Simulation summary

compound & symmetry & case & functional & remark & result \\
\hline
pristine TiN (100) facet & - & surface Ti atom (bonded to 5 N, and to O and Al of the adsorbate; 0.1 Å below the adsorbate-free surface's top heavy atom) beside the adsorbed product of the step AlMe2(OiPr) → AlMe(OiPr)* + Me*, coverage 0.86 × 10¹⁴ cm⁻² & PBEsol ΔSCF on r²SCAN+rVV10 geometries & its lab check passed, but had no case like this; the program warned about the relaxation's electronic state; its calibration, in a metal, may not carry over; the product may have lower forms & binding energy of the Ti 2p3/2 photoemission line (zero at the Fermi level, calibrated using one measured line) 454.52 eV \\
clean W(110) surface & - & Cl atom (in AlCl2; bonded to Al) of the adsorbed product of the step AlCl3 → AlCl2* + Cl*, coverage 0.88 × 10¹⁴ cm⁻² & PBEsol ΔSCF on r²SCAN+rVV10 geometries & its lab check passed, but had no case like this; the product may have lower forms & binding energy of the Cl 2p3/2 photoemission line (zero at the Fermi level, calibrated using one measured line) 198.45 eV \\
the gas-phase ligand exchange WO2Cl2 + SiF4 → WO2ClF + SiClF3 & - & - & r²SCAN-D4//ωB97X-D3(BJ) & not checked against measurements & reaction enthalpy ΔH$_r$ (298 K) 51.2 kJ mol⁻¹ \\
Ru(0001) clean surface & - & reaction Ru(EtCp)2 → Ru(EtCp)* + EtCp* (dissociative adsorption), surface cell area 1.01 nm² & r²SCAN+rVV10 & this method missed its lab check on barriers; a higher saddle may lie on the way; crowded by its periodic images; the saddle covers only a later part of the step; the saddle covers only part of the step & E$_a$,rev 1.61 eV \\
dissociation of adsorbed HCHO into adsorbed CH$_2$ and O on Rh(111) at an EtCp precoverage of 1.9 nm⁻² & - & 1.57 nm² surface supercell & harmonic transition-state theory on RPBE//rev-vdW-DF2 & - & log10 of the forward rate constant in s⁻¹ at 200 °C 6.0; log10 of the forward rate constant in s⁻¹ at 300 °C 7.2; log10 of the forward rate constant in s⁻¹ at 400 °C 8.1; base-10 logarithm of the per-site reverse rate constant in s⁻¹ at 300 °C and unit coverages 0.0 \\
tetragonal PbTiO$_3$(001) film (space group P4mm) between two short-circuited RuO$_2$-terminated SrRuO$_3$(001) electrodes & - & 17 cation layers, PbO-terminated, cubic perovskite SrRuO$_3$ electrodes clamped to the film's in-plane lattice, abrupt interfaces, single-domain state, La-terminated top interface (all outermost film cations replaced), downward polarization, planes counted from the top interface (the one P points away from) & r²SCAN+rVV10 & not checked against measurements & plane-resolved DOS at E = E$_F$ in cation plane no. 13 9.5e-05 per eV per cation; plane-resolved DOS at E = E$_F$ in cation plane no. 14 0.0067 per eV per cation; plane-resolved DOS at E = E$_F$ in cation plane no. 15 0.0032 per eV per cation; plane-resolved DOS at E = E$_F$ in cation plane no. 16 0.044 per eV per cation; plane-resolved DOS at E = E$_F$ in cation plane no. 17 0.12 per eV per cation \\
NbC & Fm-3m & Ti on Nb's site & r2SCAN & not checked against measurements & dissolution energy of Ti with elemental bulk Ti and Nb as reference states -0.93 eV \\
NH$_4$⁺-assisted Ge–Si cleavage by aqueous HF$_2$⁻ in the GeH(SiH$_3$)$_2$-SiH$_3$ model of SiGe & - & with 3 extra waters treated explicitly, 1 mol L⁻¹ preassembled etchant, direct pathway involving no adduct & ωB97M-V/C-PCM//B3LYP-D4 & this method missed its lab check; ωB97M-V's barriers for Ge and SiGe are far above those from measured etch rates & Δ‡G at 25 °C (greatest increase from the reactants or any preceding local minimum) 182.1 kJ mol⁻¹; lg(k/s⁻¹) per bond from Eyring theory at 25 °C and c(preassociated etchant) = 1 mol/L -19.1 \\
AlN(10-10) surface with one NH$_2$ on every surface Al atom and one H on every surface N atom & - & etch step *Al + *NH2 + HCl(g) + H2O(g) → *Al-Cl + H2O(g) + NH3(g) (HCl turning NH2 into NH3, with H2O as the proton's relay), 0.93 nm² supercell & HSE06-D3(BJ)//r²SCAN+rVV10 & not checked against measurements; a higher saddle may lie on the way; the saddle covers only a later part of the step & energy barrier measured from the path's initial state 1.30 eV; transition-state energy relative to the separated reactants -1.07 eV; overall activation barrier including desorption (largest uphill energy difference from any state to a later one) 1.38 eV \\
amorphous In-Ga-O with In:Ga = 1:2 & - & O atom (of a hydroxyl; neighbours Ga at 2.02 Å (which has 6 O), In at 2.26 Å (5 O), In at 2.35 Å (7 O); H at 0.994 Å; 0.99 Å from the defect) at interstitial H (charge -1; as a hydroxyl; nearest metals Ga at 2.3 Å, Ga at 2.5 Å, In at 2.5 Å, Ga at 2.9 Å and In at 3.0 Å) & HSE06 ΔSCF on r²SCAN geometries & a learned potential made the glass; metals trap two of the electrons, and in HSE06 such forms are almost never as stable as charge +1; includes a lasting rearrangement of the glass; without the cell's charged background, about 0.2 eV higher per unit of positive charge & O 1s binding energy relative to the average for oxygen in the defect-free film 0.88 eV \\
GaP & - & P$_{Ga}$, charge -1, spin 1/2, about C3v symmetry, nucleus: Ga with 4 P at 2.36 Å, 7.77 Å from the atom with the most spin, mean of 6 alike & r²SCAN on HSE06 geometries & the isotropic part lacks core polarization; in a test radical the isotropic part was over 25% off the all-electron value & gallium-69 contact hyperfine constant 48.4 MHz; ⁶⁹Ga anisotropic hyperfine parameter b (A∥ = a + 2b) 1.12 MHz \\
gaseous SbCl2(NCO) & - & name: dichloro(isocyanato)antimony & binary-encounter-Bethe (BEB) theory on G0W0 levels//ωB97X-D3(BJ) & not checked against measurements & total electron ionization cross section at 12 eV 0.210 Å²; total electron ionization cross section at 15 eV 1.99 Å²; total electron ionization cross section at 20 eV 5.46 Å²; total electron ionization cross section at 30 eV 10.4 Å²; total electron ionization cross section at 50 eV 14.4 Å²; total electron ionization cross section at 70 eV 15.2 Å² \\
ligand redistribution SiF$_4$(g) + SiH$_2$Cl$_2$(g) → SiHF$_3$(g) + SiHCl$_2$F(g) & - & - & transition-state theory with Eckart tunneling on PBE0-D3(BJ)//ωB97X-D3(BJ) & not checked against measurements & common logarithm of the high-pressure limiting rate coefficient in cm³ molecule⁻¹ s⁻¹ at 100 °C -37.2; common logarithm of the high-pressure limiting rate coefficient in cm³ molecule⁻¹ s⁻¹ at 200 °C -32.3; common logarithm of the high-pressure limiting rate coefficient in cm³ molecule⁻¹ s⁻¹ at 300 °C -29.0; common logarithm of the high-pressure limiting rate coefficient in cm³ molecule⁻¹ s⁻¹ at 400 °C -26.8 \\
oxidative attack of aqueous H$_2$O$_2$, together with HF, on the Ge–Si bond of the SiGe model cluster GeH(SiH$_3$)(OH)-SiH$_3$ & - & 3 additional explicit water molecules, 1 M preassociated etchant, stepwise oxidation & ωB97M-V/SMD//B3LYP-D4 & this method missed its lab check & E$_{el}$(reactant complex) − E$_{el}$(separated reactants) -34.0 kJ mol⁻¹; relative electronic energy of TS1 (Si–F formation and 2 H transfers, separated reactants taken as zero) -0.2 kJ mol⁻¹; electronic energy of the intermediate relative to separated reactants, bond intact -34.1 kJ mol⁻¹; electronic energy of the second transition state relative to the separated reactants (Ge-O forms, Si-O forms, Ge-Si breaks, O-O breaks and 2 H transfers) 29.2 kJ/mol; electronic energy of the post-reaction complex with respect to the separated reactants -493.4 kJ mol⁻¹ \\
Ir-site Sn at the [1-10] symmetric tilt Σ3 (112) grain boundary in CsCl-type IrAl & - & 1 solute atom per 0.88 nm² & PBEsol & not checked against measurements & Rice-Wang change in cleavage work per impurity atom (negative when embrittling), impurity at its minimum-energy site on either cleaved surface -4.51 eV \\
hydroxylated α-cristobalite SiO$_2$(101) with 4.9 single silanols per nm² & - & etch step (*O)SiF3 + HF(g) + H2O(g) → *OH + H2O(g) + SiF4(g) (HF breaking the last Si-O back bond, with H2O as the proton's relay; once the site has reacted with 2 HF), surface unit cell of 1.63 nm² & rev-vdW-DF2//r²SCAN+rVV10 & r2SCAN+rVV10 missed its lab check on barriers & forward activation barrier starting from the adsorbed reactant 0.98 eV; transition-state energy relative to the separated reactants -0.31 eV; transition-state energy relative to the adsorbed products 0.69 eV; maximum energy climb along the path through desorption, from any state to a later one 1.15 eV \\